DFT results

amorphous phase of InGaZnO$_4$ (3 K/ps quench), O atom (bonded to 2 In, 1 Ga and 1 Zn; to 1 In, 1 Ga and 1 Zn without the defect; 2.49 Å from the defect) at interstitial H (charge -1; as H on metal; nearest metals Ga at 1.6 Å, Zn at 2.0 Å, Zn at 2.4 Å, Ga at 3.1 Å and Zn at 3.1 Å) | DFT-r2SCAN (remark: such values missed their lab check; a learned potential made the glass; usually not the lowest form at this charge) | electric quadrupole coupling constant C_Q of the O-17 nucleus: 1.70 MHz | EFG asymmetry parameter η: 0.64
amorphous In-Ga-Zn oxide (In:Ga:Zn = 1:3:2), O atom (bonded to 2 Ga and 2 Zn; 3.73 Å from the defect) at an O vacancy holding one H (charge -1; as H on metal; the missing O was bonded to 3 Ga; nearest metals Ga at 1.6 Å, Ga at 1.8 Å, Ga at 2.1 Å, Ga at 3.4 Å and Ga at 3.6 Å) | HSE06 on r2SCAN geometries (remark: such values missed their lab check; a learned potential made the glass; metals trap two of the electrons, and in HSE06 such forms are almost never as stable as charge +1) | electric quadrupole coupling constant C_Q of the O-17 nucleus: -4.07 MHz
a-InZnO (In:Zn = 2:1), O atom (bonded to 2 In and 2 Zn; to 3 In and 1 Zn without the defect; 3.01 Å from the defect) at an O vacancy holding one H (charge -1; as H on metal; the missing O was bonded to 3 In and 1 Zn; nearest metals In at 1.8 Å, In at 2.0 Å, Zn at 2.1 Å, In at 3.2 Å and In at 3.4 Å) | LAK on r2SCAN geometries (remark: such values missed their lab check; a learned potential made the glass; it may ionize in a larger cell; metals trap two of the electrons, and in HSE06 such forms are almost never as stable as charge +1; includes a lasting rearrangement of the glass) | electric quadrupole coupling constant C_Q of the O-17 nucleus: 3.32 MHz
amorphous indium gallium zinc oxide with an atomic ratio of In:Ga:Zn = 4:2:3, O atom (bonded to 1 In, 1 Ga and 1 Zn at 1.84 to 2.22 Å), defect-free, melt-quenched sample 1 | DFT-r2SCAN (remark: such values missed their lab check; a learned potential made the glass) | electric quadrupole coupling constant C_Q of the O-17 nucleus: 5.84 MHz | EFG asymmetry parameter η: 0.57
amorphous In-Ga-Zn oxide (In:Ga:Zn = 2:1:1), O atom (bonded to 2 In, 1 Ga and 1 Zn; 2.68 Å from the defect) at an O vacancy (charge +2; the missing O was bonded to 1 In and 2 Ga; nearest metals In at 2.1 Å, Ga at 2.6 Å, Ga at 2.7 Å, Zn at 3.2 Å and In at 3.3 Å) | HSE06 on r2SCAN geometries (remark: such values missed their lab check; a learned potential made the glass) | electric quadrupole coupling constant C_Q of the O-17 nucleus: -2.80 MHz
amorphous In-Ga-Zn oxide (In:Ga:Zn = 3:1:2), O atom (bonded to 2 In, 1 Ga and 1 Zn; to 2 In and 1 Ga without the defect; 3.46 Å from the defect) at an O vacancy (charge 0; the missing O was bonded to 1 In, 2 Ga and 1 Zn; nearest metals In at 1.7 Å, Ga at 2.0 Å, Zn at 2.1 Å, Ga at 2.2 Å and In at 3.7 Å) | HSE06 on r2SCAN geometries (remark: such values missed their lab check; a learned potential made the glass; it may ionize in a larger cell) | electric quadrupole coupling constant C_Q of the O-17 nucleus: 5.03 MHz
amorphous indium gallium zinc oxide with an atomic ratio of In:Ga:Zn = 5:1:6, O atom (bonded to 2 In and 2 Zn at 1.92 to 2.29 Å), defect-free, melt-quenched sample 3 | r2SCAN with semicore states (remark: such values missed their lab check; a learned potential made the glass) | electric quadrupole coupling constant C_Q of the O-17 nucleus: -1.67 MHz
amorphous indium gallium zinc oxide with an atomic ratio of In:Ga:Zn = 2:1:2, O atom (bonded to 2 Ga and 2 Zn; to 2 Ga and 1 Zn without the defect; 2.89 Å from the defect) at an O vacancy (charge 0; the missing O was bonded to 1 In and 2 Ga; nearest metals Ga at 1.2 Å, In at 1.9 Å, Ga at 2.1 Å, Ga at 3.3 Å and Zn at 3.4 Å) | DFT-r2SCAN (remark: such values missed their lab check; a learned potential made the glass; it may ionize in a larger cell) | electric quadrupole coupling constant C_Q of the O-17 nucleus: -3.21 MHz | EFG asymmetry parameter η: 0.52
amorphous In-Ga oxide (In:Ga = 3:1), O atom (bonded to 2 In and 1 Ga; to 2 In and 2 Ga without the defect; 2.07 Å from the defect) at an O vacancy (charge +2; the missing O was bonded to 3 In and 1 Ga; nearest metals In at 2.2 Å, Ga at 2.3 Å, In at 2.3 Å, In at 2.8 Å and Ga at 3.1 Å) | LAK on r2SCAN geometries (remark: such values missed their lab check; a learned potential made the glass) | electric quadrupole coupling constant C_Q of the O-17 nucleus: 5.92 MHz
amorphous In-Ga-Zn oxide (In:Ga:Zn = 2:1:3), O atom (bonded to 1 In and 3 Zn; 3.43 Å from the defect) at interstitial H (charge -1; as H on metal; nearest metals In at 1.7 Å, Ga at 2.6 Å, Zn at 2.7 Å, Ga at 2.8 Å and Zn at 3.1 Å) | LAK on r2SCAN geometries (remark: such values missed their lab check; a learned potential made the glass; usually not the lowest form at this charge; includes a lasting rearrangement of the glass; the sign means little, as η is near 1) | electric quadrupole coupling constant C_Q of the O-17 nucleus: 1.54 MHz
amorphous indium gallium zinc oxide with an atomic ratio of In:Ga:Zn = 1:3:6, O atom (bonded to 1 In, 1 Ga and 1 Zn; 3.62 Å from the defect) at an O vacancy holding one H (charge +1; as H on metal; the missing O was bonded to 1 Ga and 2 Zn; nearest metals Ga at 1.8 Å, Zn at 1.9 Å, Zn at 2.3 Å, Zn at 2.6 Å and Ga at 3.3 Å) | HSE06 on r2SCAN geometries (remark: such values missed their lab check; a learned potential made the glass) | electric quadrupole coupling constant C_Q of the O-17 nucleus: 5.31 MHz